Q: What does PET-OMAD-S (machine-learned potential) give for Rb3KF4 [Pm-3m]?
A: The transverse wave speed cT in a polycrystalline solid is 2.044 km s⁻¹ and the elastic Debye temperature θD is 244.4 K.

Task: estimate the DFT-PBEsol result for Cd4TeSe3 [P-43m].
Answer: transverse wave speed cT in a polycrystalline solid 1.606 km s⁻¹ and elastic Debye temperature θD 174.0 K

Experiment gives unstrained GeO2 (rutile, P42/mnm) a transverse speed of sound of 4.9 km/s (298 K) and a Debye temperature of 773.3 K (293 K, from elastic constants, Hill average of single-crystal elastic constants, ultrasonic pulse).
Task: estimate the DFT-PBEsol result for rutile GeO2 [P42/mnm] (-0.5% biaxial strain in the (001) plane).
Answer: transverse wave speed cT in a polycrystalline solid 4.652 km s⁻¹ and elastic Debye temperature θD 731.5 K

Q: What does PET-OMAD-S (machine-learned potential) give for HfTaC2 [P4/mmm]?
A: The transverse wave speed cT in a polycrystalline solid is 3.484 km s⁻¹ and the elastic Debye temperature θD is 509.6 K.

Q: What does DFT-PBEsol give for ordered Mg0.75Zn0.25O [I4/mmm] (+1.2% biaxial strain parallel to (001))?
A: The transverse wave speed cT in a polycrystalline solid is 4.876 km s⁻¹ and the elastic Debye temperature θD is 756.5 K.

Q: What does PET-OMAD-S (machine-learned potential) give for LaScP2 [P4/mmm]?
A: The transverse wave speed cT in a polycrystalline solid is 2.750 km s⁻¹ and the elastic Debye temperature θD is 321.7 K.

Q: What does DFT-PBE give for Ca4S3O [Pm-3m]?
A: The transverse wave speed cT in a polycrystalline solid is 4.073 km s⁻¹ and the elastic Debye temperature θD is 483.4 K.

Task: estimate the DFT-PBEsol result for ordered AlAs0.75Sb0.25 [I-42m].
Answer: transverse wave speed cT in a polycrystalline solid 3.057 km s⁻¹ and elastic Debye temperature θD 349.2 K

Q: What does PET-OMAD-S (machine-learned potential) give for ordered Ba0.25Sr0.75F2 [Pm-3m]?
A: The transverse wave speed cT in a polycrystalline solid is 2.605 km s⁻¹ and the elastic Debye temperature θD is 338.4 K.

Task: estimate the DFT-PBEsol result for ordered Si0.5Ge0.5 [P-6m2] (-3.6% biaxial strain parallel to (10-10)).
Answer: transverse wave speed cT in a polycrystalline solid 3.458 km s⁻¹ and elastic Debye temperature θD 422.1 K

Task: estimate the DFT-PBEsol result for B2NAs [P-4m2] (-1% biaxial strain parallel to (100)).
Answer: transverse wave speed cT in a polycrystalline solid 6.035 km s⁻¹ and elastic Debye temperature θD 940.5 K

Task: estimate the DFT-PBEsol result for ordered Sr0.75Ca0.25Te [Pm-3m].
Answer: transverse wave speed cT in a polycrystalline solid 2.161 km s⁻¹ and elastic Debye temperature θD 218.4 K

Q: What does DFT (LDA) give for BeZnSe2 [P-4m2]?
A: The transverse wave speed cT in a polycrystalline solid is 2.834 km s⁻¹ and the elastic Debye temperature θD is 352.1 K.

Task: estimate the DFT-PBEsol result for FeSeS [Pmn21].
Answer: transverse wave speed cT in a polycrystalline solid 4.278 km s⁻¹ and elastic Debye temperature θD 577.1 K

Task: estimate the DFT-PBEsol result for ZnCdTe2 [P-4m2].
Answer: transverse wave speed cT in a polycrystalline solid 1.765 km s⁻¹ and elastic Debye temperature θD 187.4 K

Q: What does PET-OMAD-S (machine-learned potential) give for ZrNbC2 [P4/mmm]?
A: The transverse wave speed cT in a polycrystalline solid is 4.588 km s⁻¹ and the elastic Debye temperature θD is 665.7 K.